[non-spin-polarized r2SCAN+rVV10//rev-vdW-DF2 in VASP] the reaction CH3C(CH2)(CH3)N* → CH3C(CH2)CH3* + N* on Mo5Si3(110) (remark: the same calculation in rev-vdW-DF2 missed its lab check; these minima needn't be the lowest): forward activation energy from the local minimum immediately preceding the transition state = 1.058 eV, reverse activation energy relative to the adjacent product-side local minimum = 0.304 eV